Calculated properties

[HSE03] MgYAgCu (F-43m): calculated energy band gap = 0.00 eV
[DFT (PBEsol)] Hg2Cd4S3Se3 (Cm): calculated energy band gap = 0.18 eV
[HSEsol] PbBeSb2 (I-42d), (100) biaxial strain, ε = +2%: calculated energy band gap = 0.00 eV
[DD-r²SCANH] ordered AlTe0.25Se0.25S0.5 (R3m), at 2 GPa: calculated energy band gap = 1.38 eV